Relaxed structures from a DFT study of Zn substituting for Cu at the (112)[1-10] symmetric tilt grain boundary in θ-CuAl2

They can include metastable forms and reference structures, such as a clean host or a free molecule. Learned potentials proposed many of the starting structures, and made any amorphous part.

A periodic cell (Al92Cu45Zn), relaxed in r2SCAN with the first 26 atoms held:
138
Lattice="8.4873 4.8752 0 0 9.7504 0 0 0 24.1337" pbc="T T T"
Cu 2.206 10.492 0.028
Al 5.259 6.214 0.235
Cu 5.397 8.657 0.212
Al 5.373 11.349 0.301
Al 1.018 3.475 0.866
Al 1.043 8.431 1.056
Cu 7.33 7.245 1.544
Cu 3.241 7.186 1.645
Cu 7.439 12.091 1.563
Cu 3.236 2.311 1.651
Al 3.938 4.649 1.85
Al 6.684 4.675 1.794
Al 3.839 9.618 1.832
Al 6.823 9.653 1.849
Cu 1.075 7.252 22.241
Cu 5.279 7.357 22.188
Al 4.603 9.841 22.171
Cu 5.276 12.266 22.185
Cu 1.073 2.346 22.286
Al 7.438 8.477 22.813
Al 7.352 13.242 23.09
Al 3.236 3.047 23.456
Al 3.141 7.976 23.458
Al 8.261 5.855 23.911
Al 8.46 10.733 23.936
Cu 2.489 5.522 24.067
Al 1.085 1.108 2.405
Al 1.128 5.88 2.392
Al 5.322 7.291 3.086
Al 5.345 12.124 3.073
Cu 7.451 6.036 3.74
Al 2.42 3.531 3.82
Cu 3.228 6 3.812
Al 2.436 8.402 3.822
Al 8.251 8.423 3.781
Cu 3.218 10.891 3.83
Cu 7.489 10.924 3.796
Al 8.253 13.323 3.766
Al 5.349 4.728 4.456
Al 5.35 9.609 4.461
Al 1.092 1.215 5.215
Al 1.113 6.087 5.219
Cu 7.47 4.835 5.84
Al 3.997 2.371 5.892
Cu 3.226 4.8 5.899
Al 3.996 7.243 5.889
Al 6.709 7.268 5.857
Cu 3.227 9.684 5.895
Cu 7.468 9.705 5.861
Al 6.7 12.154 5.862
Al 1.097 3.556 6.518
Al 1.098 8.431 6.512
Al 5.353 4.897 7.283
Al 5.349 9.763 7.295
Al 8.262 6.115 7.928
Cu 7.476 8.495 7.939
Al 8.275 11.004 7.91
Cu 7.476 13.386 7.942
Cu 3.224 3.604 7.986
Al 2.455 6.059 7.976
Cu 3.224 8.469 7.97
Al 2.444 10.939 7.97
Al 5.352 7.224 8.616
Al 5.359 12.114 8.597
Al 1.089 3.651 9.304
Al 1.1 8.699 9.287
Al 6.753 9.859 9.828
Al 6.71 4.962 9.851
Al 3.942 9.686 9.997
Cu 3.216 2.346 10.101
Al 3.893 4.785 10.065
Cu 3.207 7.272 10.11
Cu 7.406 7.358 10.183
Cu 7.417 12.275 10.218
Al 1.052 6.112 10.606
Al 1.139 1.382 11.014
Al 5.248 11.57 11.344
Al 5.33 6.652 11.401
Al 0.062 3.898 11.844
Al 0.266 8.769 11.826
Cu 6.023 9.13 12.019
Cu 6.315 4.13 12.114
Cu 3.037 5.939 12.211
Al 3.056 3.305 12.326
Al 3.235 8.392 12.309
Al 7.562 11.186 12.79
Al 7.452 6.225 13.089
Cu 1.046 2.555 13.638
Cu 1.177 7.41 13.632
Cu 5.281 7.469 13.724
Zn 5.255 12.331 13.728
Al 1.669 5.003 13.93
Al 4.599 5.086 13.899
Al 4.538 9.938 13.95
Al 1.812 9.972 13.853
Al 7.36 8.811 14.447
Al 7.458 13.567 14.475
Al 3.086 2.518 15.191
Al 3.183 7.361 15.176
Al 0.239 1.316 15.837
Cu 1.056 8.606 15.821
Cu 0.976 3.726 15.866
Cu 5.265 3.743 15.883
Al 0.237 6.229 15.857
Al 6.06 6.228 15.896
Cu 5.274 8.634 15.906
Al 6.079 11.086 15.955
Al 3.137 5.034 16.532
Al 3.147 9.909 16.547
Al 7.377 8.54 17.304
Al 7.392 13.414 17.286
Al 1.782 2.482 17.943
Cu 1.02 4.928 17.937
Al 1.785 7.361 17.942
Cu 1.015 9.794 17.919
Cu 5.259 4.941 17.968
Al 4.494 7.382 17.975
Cu 5.259 9.823 17.999
Al 4.481 12.262 17.971
Al 7.385 6.193 18.592
Al 7.389 11.073 18.609
Al 3.139 4.853 19.373
Al 3.13 9.732 19.368
Cu 1.006 1.239 20.016
Al 0.206 3.618 19.995
Cu 1.007 6.117 20.019
Al 0.22 8.503 20.003
Al 6.04 3.684 20.053
Cu 5.262 6.149 20.054
Al 6.034 8.566 20.074
Cu 5.26 11.019 20.077
Al 3.127 2.506 20.695
Al 3.133 7.391 20.687
Al 7.385 5.939 21.378
Al 7.396 10.926 21.405
Al 1.728 4.748 21.913
Al 1.756 9.657 21.925
Al 4.544 4.927 22.079

A periodic cell (Al92Cu45Zn), relaxed in r2SCAN with the first 26 atoms held:
138
Lattice="8.4873 4.8752 0 0 9.7504 0 0 0 24.1337" pbc="T T T"
Cu 2.206 10.492 0.028
Al 5.259 6.214 0.235
Cu 5.397 8.657 0.212
Al 5.373 11.349 0.301
Al 1.018 3.475 0.866
Al 1.043 8.431 1.056
Cu 7.33 7.245 1.544
Cu 3.241 7.186 1.645
Cu 7.439 12.091 1.563
Cu 3.236 2.311 1.651
Al 3.938 4.649 1.85
Al 6.684 4.675 1.794
Al 3.839 9.618 1.832
Al 6.823 9.653 1.849
Cu 1.075 7.252 22.241
Cu 5.279 7.357 22.188
Al 4.603 9.841 22.171
Cu 5.276 12.266 22.185
Cu 1.073 2.346 22.286
Al 7.438 8.477 22.813
Al 7.352 13.242 23.09
Al 3.236 3.047 23.456
Al 3.141 7.976 23.458
Al 8.261 5.855 23.911
Al 8.46 10.733 23.936
Cu 2.489 5.522 24.067
Al 1.083 1.107 2.403
Al 1.128 5.877 2.391
Al 5.321 7.292 3.084
Al 5.344 12.125 3.073
Cu 7.448 6.037 3.739
Al 2.417 3.532 3.818
Cu 3.226 6.002 3.813
Al 2.435 8.403 3.822
Al 8.249 8.424 3.779
Cu 3.216 10.891 3.829
Cu 7.488 10.926 3.796
Al 8.253 13.324 3.766
Al 5.344 4.731 4.455
Al 5.346 9.608 4.458
Al 1.09 1.215 5.21
Al 1.111 6.09 5.216
Cu 7.464 4.838 5.837
Al 3.994 2.37 5.889
Cu 3.224 4.8 5.899
Al 3.995 7.244 5.891
Al 6.701 7.271 5.853
Cu 3.226 9.683 5.894
Cu 7.462 9.704 5.858
Al 6.688 12.163 5.853
Al 1.094 3.555 6.51
Al 1.096 8.435 6.513
Al 5.353 4.902 7.289
Al 5.346 9.765 7.298
Al 8.27 6.127 7.905
Cu 7.471 8.494 7.941
Al 8.255 11.009 7.87
Cu 7.474 13.396 7.938
Cu 3.224 3.596 7.983
Al 2.459 6.055 7.969
Cu 3.22 8.47 7.974
Al 2.454 10.941 7.967
Al 5.354 7.227 8.632
Al 5.356 12.11 8.611
Al 1.094 3.595 9.291
Al 1.094 8.757 9.294
Al 6.749 9.868 9.832
Al 6.78 4.995 9.869
Al 3.989 4.755 10.017
Al 3.942 9.69 9.995
Cu 3.219 2.347 10.118
Cu 3.198 7.263 10.121
Cu 7.421 7.391 10.218
Cu 7.377 12.297 10.215
Al 0.966 6.121 10.399
Al 1.142 1.379 11.06
Al 5.339 6.657 11.407
Al 5.256 11.547 11.402
Al 0.253 8.732 11.845
Al 0.143 3.964 11.852
Cu 6.097 9.094 12.037
Cu 6.287 4.141 12.094
Zn 2.885 5.913 12.149
Al 3.268 8.428 12.324
Al 3.126 3.22 12.383
Al 7.504 11.186 12.916
Al 7.468 6.218 13.088
Cu 1.061 2.551 13.649
Cu 1.177 7.385 13.659
Cu 5.282 7.463 13.733
Cu 5.258 12.338 13.721
Al 4.65 5.042 13.885
Al 1.82 9.963 13.869
Al 4.582 9.995 13.922
Al 1.722 4.968 14.047
Al 7.383 8.766 14.463
Al 7.411 13.543 14.475
Al 3.154 2.512 15.166
Al 3.191 7.36 15.199
Al 0.237 1.3 15.847
Cu 1.043 8.604 15.824
Cu 0.986 3.682 15.905
Cu 5.275 3.752 15.901
Al 0.223 6.22 15.885
Al 6.058 6.235 15.9
Cu 5.277 8.648 15.898
Al 6.064 11.115 15.906
Al 3.146 9.908 16.541
Al 3.146 5.018 16.55
Al 7.372 8.539 17.311
Al 7.395 13.416 17.293
Cu 1.024 4.92 17.947
Al 1.785 7.358 17.944
Cu 1.019 9.789 17.925
Al 1.795 2.468 17.957
Cu 5.261 4.946 17.974
Al 4.498 7.392 17.97
Cu 5.264 9.833 17.988
Al 4.494 12.263 17.974
Al 7.388 6.192 18.598
Al 7.392 11.072 18.605
Al 3.142 4.851 19.384
Al 3.136 9.733 19.365
Cu 1.006 1.235 20.021
Al 0.206 3.614 20
Cu 1.009 6.117 20.022
Al 0.22 8.5 20.005
Al 6.042 3.686 20.058
Cu 5.262 6.154 20.054
Al 6.033 8.569 20.072
Cu 5.264 11.018 20.075
Al 3.129 2.502 20.696
Al 3.134 7.394 20.688
Al 7.383 5.938 21.381
Al 7.398 10.926 21.405
Al 1.727 4.747 21.915
Al 1.758 9.656 21.926
Al 4.543 4.928 22.079

A periodic cell (Al92Cu45Zn), relaxed in r2SCAN with the first 26 atoms held:
138
Lattice="8.4873 4.8752 0 0 9.7504 0 0 0 24.1337" pbc="T T T"
Cu 2.206 10.492 0.028
Al 5.259 6.214 0.235
Cu 5.397 8.657 0.212
Al 5.373 11.349 0.301
Al 1.018 3.475 0.866
Al 1.043 8.431 1.056
Cu 7.33 7.245 1.544
Cu 3.241 7.186 1.645
Cu 7.439 12.091 1.563
Cu 3.236 2.311 1.651
Al 3.938 4.649 1.85
Al 6.684 4.675 1.794
Al 3.839 9.618 1.832
Al 6.823 9.653 1.849
Cu 1.075 7.252 22.241
Cu 5.279 7.357 22.188
Al 4.603 9.841 22.171
Cu 5.276 12.266 22.185
Cu 1.073 2.346 22.286
Al 7.438 8.477 22.813
Al 7.352 13.242 23.09
Al 3.236 3.047 23.456
Al 3.141 7.976 23.458
Al 8.261 5.855 23.911
Al 8.46 10.733 23.936
Cu 2.489 5.522 24.067
Al 1.088 1.109 2.405
Al 1.13 5.88 2.394
Al 5.322 7.288 3.085
Al 5.346 12.127 3.072
Cu 7.453 6.037 3.739
Al 2.423 3.532 3.828
Cu 3.229 5.995 3.817
Al 2.437 8.398 3.821
Al 8.253 8.425 3.778
Cu 3.222 10.894 3.831
Cu 7.489 10.929 3.795
Al 8.255 13.327 3.766
Al 5.347 4.73 4.462
Al 5.353 9.608 4.455
Al 1.095 1.22 5.208
Al 1.116 6.089 5.221
Cu 7.471 4.844 5.839
Al 6.703 7.278 5.848
Al 4.001 2.374 5.903
Cu 3.225 4.797 5.918
Al 3.994 7.234 5.896
Cu 3.235 9.673 5.884
Cu 7.469 9.714 5.857
Al 6.702 12.164 5.858
Al 1.101 3.558 6.529
Al 1.101 8.436 6.519
Al 5.352 4.899 7.292
Al 5.346 9.771 7.294
Al 8.269 6.14 7.914
Cu 7.468 8.516 7.929
Al 2.434 10.916 7.915
Al 8.286 11.027 7.905
Cu 7.495 13.409 7.942
Cu 3.22 3.6 8.033
Al 2.453 6.061 7.999
Cu 3.217 8.473 7.977
Al 5.347 7.229 8.606
Al 5.401 12.121 8.583
Al 1.036 3.802 9.321
Al 1.103 8.731 9.331
Al 6.793 9.898 9.842
Al 6.738 4.997 9.851
Al 4.039 9.644 9.981
Zn 3.157 2.32 10.128
Al 3.912 4.839 10.097
Cu 3.191 7.277 10.123
Cu 7.404 7.402 10.153
Cu 7.405 12.304 10.204
Al 1.034 6.193 10.818
Al 1.013 1.411 11.102
Al 5.353 6.703 11.394
Al 5.291 11.574 11.41
Al 0.002 3.915 11.878
Al 0.162 8.776 11.866
Cu 5.984 9.139 12.002
Cu 6.203 4.179 12.078
Cu 3.107 5.984 12.289
Al 3.214 8.434 12.296
Al 3.15 3.326 12.414
Al 7.456 11.136 13.022
Al 7.411 6.197 13.186
Cu 1.041 2.549 13.623
Cu 1.144 7.399 13.609
Cu 5.233 7.466 13.717
Cu 5.241 12.338 13.731
Al 1.643 4.995 13.91
Al 4.63 5.044 13.948
Al 1.786 9.962 13.861
Al 4.53 9.995 13.93
Al 7.348 8.739 14.483
Al 7.383 13.524 14.49
Al 3.132 2.51 15.163
Al 3.154 7.346 15.161
Al 0.233 1.31 15.844
Cu 1.028 8.595 15.814
Cu 0.995 3.708 15.865
Cu 5.26 3.742 15.92
Al 0.232 6.208 15.859
Al 6.048 6.239 15.918
Cu 5.247 8.636 15.895
Al 6.057 11.103 15.902
Al 3.131 5.029 16.54
Al 3.13 9.902 16.535
Al 7.369 8.54 17.3
Al 7.388 13.409 17.298
Al 1.782 2.473 17.94
Cu 1.014 4.917 17.937
Al 1.773 7.355 17.934
Cu 1.01 9.789 17.917
Cu 5.253 4.945 17.983
Al 4.483 7.387 17.977
Cu 5.255 9.828 17.984
Al 4.481 12.258 17.981
Al 7.382 6.195 18.596
Al 7.384 11.067 18.602
Al 3.134 4.854 19.377
Al 3.128 9.732 19.361
Cu 1.004 1.236 20.015
Al 0.203 3.614 19.996
Cu 1.004 6.116 20.016
Al 0.217 8.5 20.002
Al 6.039 3.684 20.059
Cu 5.26 6.154 20.058
Al 6.03 8.568 20.069
Cu 5.26 11.015 20.074
Al 3.127 2.503 20.693
Al 3.131 7.393 20.686
Al 7.385 5.939 21.38
Al 7.396 10.925 21.404
Al 1.727 4.748 21.912
Al 1.758 9.657 21.923
Al 4.541 4.928 22.081

A slab (Al92Cu45Zn), relaxed in r2SCAN with the first 26 atoms held:
138
Lattice="8.4873 4.8752 0 0 9.7504 0 0 0 36.73" pbc="T T F"
Al 4.653 9.861 16.33
Cu 5.326 12.283 16.344
Cu 1.134 2.365 16.442
Cu 1.128 7.278 16.404
Cu 5.34 7.372 16.353
Al 7.498 8.501 16.944
Al 7.402 13.268 17.236
Al 3.289 3.054 17.622
Al 3.202 7.982 17.62
Al 0.022 5.878 18.091
Al 8.321 5.877 18.073
Cu 2.542 5.522 18.235
Cu 2.274 10.495 18.33
Al 5.314 6.227 18.544
Cu 5.461 8.673 18.502
Al 5.428 11.358 18.605
Al 1.071 3.484 19.176
Al 1.094 8.432 19.334
Cu 7.394 7.242 19.864
Cu 7.496 12.094 19.878
Cu 3.29 2.313 19.969
Cu 3.291 7.186 19.957
Al 6.75 4.679 20.083
Al 3.899 9.619 20.14
Al 6.899 9.654 20.135
Al 3.986 4.658 20.159
Al 3.207 8.436 6.445
Al 3.202 3.374 6.882
Zn 3.2 6.075 6.891
Al 7.542 6.216 7.544
Al 7.337 11.087 7.542
Al 1.133 4.928 7.679
Al 5.255 4.935 7.708
Cu 1.155 7.411 7.783
Cu 5.25 7.42 7.795
Cu 1.136 2.523 7.911
Cu 5.267 12.279 7.923
Al 1.731 9.927 7.962
Al 4.657 9.932 7.986
Al 7.38 8.631 8.602
Al 7.502 13.503 8.593
Al 3.204 7.409 9.336
Al 3.204 2.419 9.46
Cu 1.097 3.785 10
Cu 5.308 3.791 10.02
Al 0.354 6.221 10.018
Al 6.045 6.236 10.04
Cu 1.069 8.614 10.013
Cu 5.325 8.625 10.044
Al 0.305 1.347 10.062
Al 6.096 11.108 10.081
Al 3.2 5.077 10.682
Al 3.195 9.837 10.708
Al 7.442 8.578 11.433
Al 7.437 13.452 11.431
Al 1.84 2.515 12.091
Cu 1.075 4.948 12.101
Cu 5.317 4.962 12.13
Al 1.841 7.391 12.095
Al 4.542 7.405 12.119
Cu 1.065 9.824 12.105
Cu 5.323 9.842 12.147
Al 4.558 12.285 12.116
Al 7.437 6.228 12.745
Al 7.443 11.101 12.751
Al 3.195 4.883 13.521
Al 3.191 9.73 13.518
Cu 1.066 1.27 14.179
Al 0.258 3.648 14.15
Al 6.096 3.707 14.211
Cu 1.058 6.145 14.177
Cu 5.324 6.172 14.215
Al 0.27 8.527 14.165
Al 6.086 8.586 14.228
Cu 5.316 11.039 14.228
Al 3.188 2.529 14.85
Al 3.192 7.404 14.859
Al 7.442 5.955 15.542
Al 7.451 10.954 15.559
Al 1.783 4.774 16.07
Al 1.816 9.682 16.084
Al 4.599 4.947 16.243
Al 1.144 1.104 20.708
Al 1.186 5.894 20.692
Al 5.376 7.289 21.394
Al 5.403 12.125 21.386
Cu 7.51 6.039 22.042
Al 2.465 3.542 22.136
Cu 3.276 6.016 22.137
Al 2.488 8.416 22.136
Al 8.302 8.425 22.087
Cu 7.551 10.93 22.09
Al 8.313 13.328 22.069
Cu 3.271 10.902 22.158
Al 5.394 4.734 22.74
Al 5.397 9.607 22.74
Al 1.136 1.23 23.54
Al 1.154 6.108 23.551
Cu 7.524 4.835 24.132
Al 6.74 7.263 24.149
Cu 7.526 9.707 24.15
Al 6.741 12.141 24.149
Cu 3.245 4.811 24.217
Cu 3.244 9.69 24.222
Al 4.003 2.394 24.257
Al 4.002 7.267 24.252
Al 1.146 3.57 24.908
Al 1.147 8.45 24.906
Al 5.36 4.919 25.488
Al 5.36 9.794 25.487
Al 8.35 6.106 26.233
Cu 7.502 8.461 26.218
Al 8.347 10.981 26.244
Cu 7.504 13.34 26.209
Cu 3.229 3.638 26.36
Al 2.529 6.094 26.351
Cu 3.233 8.514 26.36
Al 2.532 10.968 26.356
Al 5.309 7.292 26.992
Al 5.309 12.173 26.991
Al 1.041 3.643 27.782
Al 6.483 5.003 27.85
Al 1.04 8.518 27.777
Al 6.469 9.877 27.85
Cu 7.357 7.358 28.54
Cu 7.357 12.229 28.536
Cu 3.259 2.388 28.596
Al 3.435 4.828 28.608
Cu 3.257 7.264 28.593
Al 3.429 9.702 28.619
Al 1.004 1.217 28.953
Al 1.007 6.095 28.955
Cu 5.365 3.726 29.607
Cu 5.362 8.602 29.613
Al 5.34 6.23 29.931
Al 5.338 11.106 29.938
Al 7.639 4.584 30.195
Al 7.636 9.473 30.194

A slab (Al92Cu45Zn), relaxed in r2SCAN with the first 26 atoms held:
138
Lattice="8.4873 4.8752 0 0 9.7504 0 0 0 36.73" pbc="T T F"
Al 4.653 9.861 16.33
Cu 5.326 12.283 16.344
Cu 1.134 2.365 16.442
Cu 1.128 7.278 16.404
Cu 5.34 7.372 16.353
Al 7.498 8.501 16.944
Al 7.402 13.268 17.236
Al 3.289 3.054 17.622
Al 3.202 7.982 17.62
Al 0.022 5.878 18.091
Al 8.321 5.877 18.073
Cu 2.542 5.522 18.235
Cu 2.274 10.495 18.33
Al 5.314 6.227 18.544
Cu 5.461 8.673 18.502
Al 5.428 11.358 18.605
Al 1.071 3.484 19.176
Al 1.094 8.432 19.334
Cu 7.394 7.242 19.864
Cu 7.496 12.094 19.878
Cu 3.29 2.313 19.969
Cu 3.291 7.186 19.957
Al 6.75 4.679 20.083
Al 3.899 9.619 20.14
Al 6.899 9.654 20.135
Al 3.986 4.658 20.159
Al 3.32 8.36 6.435
Al 3.189 3.484 6.959
Cu 3.181 6.075 7.156
Al 7.557 6.208 7.542
Al 7.282 11.076 7.539
Zn 1.124 7.503 7.557
Al 1.122 4.943 7.674
Al 5.234 4.978 7.699
Cu 5.281 7.439 7.805
Cu 1.131 2.535 7.914
Cu 5.247 12.301 7.935
Al 4.675 9.939 7.991
Al 1.868 9.998 7.96
Al 7.397 8.624 8.612
Al 7.451 13.516 8.614
Al 3.234 7.41 9.335
Al 3.202 2.416 9.48
Al 0.324 1.331 10.045
Cu 1.097 3.79 10.005
Cu 5.295 3.801 10.032
Al 0.324 6.214 10.042
Al 6.07 6.238 10.049
Cu 1.077 8.596 9.961
Cu 5.343 8.633 10.05
Al 6.078 11.125 10.095
Al 3.196 5.079 10.677
Al 3.194 9.826 10.704
Al 7.446 8.578 11.441
Al 7.446 13.453 11.424
Al 1.829 2.509 12.094
Cu 1.079 4.947 12.105
Cu 5.317 4.965 12.133
Al 1.844 7.393 12.078
Al 4.542 7.407 12.118
Cu 1.065 9.815 12.091
Al 4.548 12.29 12.13
Cu 5.32 9.844 12.153
Al 7.444 6.225 12.741
Al 7.442 11.104 12.75
Al 3.196 4.886 13.525
Al 3.187 9.724 13.514
Cu 1.066 1.265 14.177
Al 0.258 3.645 14.153
Al 6.099 3.709 14.214
Cu 1.059 6.147 14.175
Cu 5.326 6.175 14.214
Al 0.274 8.528 14.159
Al 6.087 8.588 14.23
Cu 5.316 11.039 14.229
Al 3.187 2.527 14.848
Al 3.192 7.406 14.862
Al 7.444 5.955 15.54
Al 7.453 10.952 15.558
Al 1.784 4.775 16.069
Al 1.816 9.681 16.084
Al 4.6 4.947 16.242
Al 1.144 1.103 20.708
Al 1.186 5.895 20.693
Al 5.376 7.289 21.394
Al 5.403 12.125 21.386
Cu 7.509 6.039 22.042
Al 2.465 3.542 22.136
Cu 3.275 6.015 22.137
Al 2.488 8.416 22.136
Al 8.302 8.425 22.087
Cu 7.551 10.931 22.09
Al 8.312 13.328 22.069
Cu 3.271 10.902 22.159
Al 5.394 4.735 22.74
Al 5.397 9.607 22.74
Al 1.135 1.23 23.541
Al 1.154 6.108 23.551
Cu 7.523 4.835 24.133
Al 6.74 7.263 24.149
Cu 7.526 9.707 24.149
Cu 3.244 4.811 24.217
Cu 3.244 9.69 24.222
Al 6.741 12.141 24.15
Al 4.002 2.394 24.257
Al 4.001 7.267 24.253
Al 1.145 3.57 24.907
Al 1.146 8.45 24.907
Al 5.359 4.919 25.488
Al 5.359 9.793 25.486
Al 8.348 6.106 26.235
Cu 7.501 8.461 26.218
Al 8.345 10.981 26.244
Cu 7.503 13.34 26.211
Cu 3.228 3.638 26.36
Al 2.527 6.094 26.351
Cu 3.233 8.514 26.361
Al 2.531 10.968 26.356
Al 5.308 7.292 26.992
Al 5.308 12.173 26.991
Al 1.04 3.644 27.782
Al 6.479 5.003 27.849
Al 1.04 8.517 27.779
Al 6.467 9.877 27.85
Cu 7.356 7.357 28.54
Cu 7.356 12.227 28.537
Cu 3.258 2.388 28.595
Al 3.435 4.828 28.608
Cu 3.257 7.263 28.593
Al 3.428 9.701 28.619
Al 1.003 1.218 28.952
Al 1.008 6.094 28.956
Cu 5.364 3.725 29.607
Cu 5.361 8.601 29.613
Al 5.341 6.23 29.933
Al 5.336 11.106 29.938
Al 7.639 4.582 30.192
Al 7.633 9.476 30.194

A slab (Al92Cu45Zn), relaxed in r2SCAN with the first 26 atoms held:
138
Lattice="8.4873 4.8752 0 0 9.7504 0 0 0 36.73" pbc="T T F"
Al 4.653 9.861 16.33
Cu 5.326 12.283 16.344
Cu 1.134 2.365 16.442
Cu 1.128 7.278 16.404
Cu 5.34 7.372 16.353
Al 7.498 8.501 16.944
Al 7.402 13.268 17.236
Al 3.289 3.054 17.622
Al 3.202 7.982 17.62
Al 0.022 5.878 18.091
Al 8.321 5.877 18.073
Cu 2.542 5.522 18.235
Cu 2.274 10.495 18.33
Al 5.314 6.227 18.544
Cu 5.461 8.673 18.502
Al 5.428 11.358 18.605
Al 1.071 3.484 19.176
Al 1.094 8.432 19.334
Cu 7.394 7.242 19.864
Cu 7.496 12.094 19.878
Cu 3.29 2.313 19.969
Cu 3.291 7.186 19.957
Al 6.75 4.679 20.083
Al 3.899 9.619 20.14
Al 6.899 9.654 20.135
Al 3.986 4.658 20.159
Al 3.206 8.315 6.541
Al 3.201 3.48 6.976
Cu 3.199 6.042 7.177
Al 7.556 6.231 7.543
Al 7.324 11.102 7.539
Al 1.129 4.962 7.66
Al 5.26 4.968 7.691
Cu 1.134 7.435 7.792
Cu 5.27 7.443 7.806
Cu 1.138 2.538 7.921
Cu 5.265 12.294 7.932
Al 1.752 9.945 7.955
Al 4.641 9.949 7.977
Al 7.392 8.648 8.604
Al 7.492 13.519 8.595
Al 3.204 7.393 9.349
Al 3.205 2.4 9.471
Cu 1.094 3.789 10.005
Cu 5.313 3.796 10.025
Al 0.335 6.221 10.023
Al 6.065 6.238 10.046
Cu 1.069 8.615 10.01
Cu 5.326 8.626 10.041
Al 0.317 1.347 10.062
Al 6.085 11.109 10.081
Al 3.201 5.057 10.683
Al 3.195 9.832 10.71
Al 7.441 8.579 11.436
Al 7.439 13.453 11.434
Al 1.839 2.514 12.097
Cu 1.075 4.947 12.103
Cu 5.318 4.962 12.131
Al 1.842 7.389 12.089
Al 4.542 7.404 12.113
Cu 1.065 9.821 12.105
Cu 5.322 9.841 12.147
Al 4.559 12.284 12.12
Al 7.44 6.228 12.747
Al 7.44 11.101 12.752
Al 3.196 4.885 13.523
Al 3.191 9.728 13.518
Cu 1.066 1.268 14.181
Al 0.256 3.646 14.151
Al 6.098 3.705 14.211
Cu 1.058 6.145 14.175
Cu 5.324 6.173 14.213
Al 0.271 8.528 14.164
Al 6.085 8.587 14.227
Cu 5.315 11.037 14.23
Al 3.188 2.527 14.851
Al 3.192 7.406 14.861
Al 7.442 5.952 15.543
Al 7.451 10.952 15.559
Al 1.78 4.774 16.071
Al 1.817 9.681 16.084
Al 4.598 4.947 16.24
Al 1.143 1.103 20.708
Al 1.183 5.895 20.694
Al 5.376 7.29 21.394
Al 5.403 12.119 21.387
Cu 7.508 6.039 22.043
Al 2.462 3.541 22.13
Cu 3.274 6.018 22.132
Al 2.486 8.418 22.134
Al 8.298 8.425 22.096
Cu 7.55 10.923 22.098
Al 8.312 13.323 22.07
Cu 3.27 10.902 22.158
Al 5.395 4.733 22.724
Al 5.401 9.604 22.748
Al 1.134 1.229 23.541
Al 1.151 6.105 23.553
Cu 7.523 4.826 24.128
Al 4.014 2.396 24.244
Cu 3.242 4.81 24.205
Al 4.003 7.268 24.238
Al 6.749 7.261 24.17
Cu 3.253 9.692 24.22
Cu 7.527 9.697 24.17
Al 6.753 12.133 24.162
Al 1.139 3.564 24.913
Al 1.142 8.45 24.907
Al 5.364 4.917 25.456
Al 5.369 9.79 25.509
Al 8.348 6.076 26.228
Cu 7.503 13.344 26.231
Cu 3.248 3.644 26.348
Al 2.517 6.093 26.335
Cu 7.498 8.442 26.276
Cu 3.223 8.511 26.348
Al 2.535 10.978 26.337
Al 8.335 10.972 26.26
Al 5.297 7.293 26.951
Al 5.322 12.172 26.974
Al 1.086 3.638 27.757
Al 6.399 5.002 27.834
Al 1.043 8.509 27.784
Al 6.472 9.903 27.901
Cu 3.279 2.387 28.582
Al 3.413 4.828 28.601
Cu 3.261 7.262 28.581
Al 3.48 9.691 28.563
Cu 7.345 12.234 28.58
Zn 7.374 7.392 28.788
Al 1.088 1.194 28.947
Al 1.003 6.079 28.952
Cu 5.346 3.751 29.624
Cu 5.372 8.623 29.678
Al 5.237 6.226 29.982
Al 5.239 11.146 29.968
Al 7.621 4.656 30.158
Al 7.532 9.804 30.357
